Calculated properties

At the SG4 level, Lu4Hf3O12 in P-1 shows a calculated energy band gap of 4.4 eV.

According to DFT (r2SCAN), S-site Bi (site 2 of 3) in Cd3Zn4S3Te4 in R3m (substitution level 1/9) (remark: doubtful: the moment doesn't fit the electron count, so bands are partly filled on this k-mesh) has a total spin moment ms of the cell of 0.750 μ_B and a maximum spin magnetic moment on a single atom of 0.156 μ_B.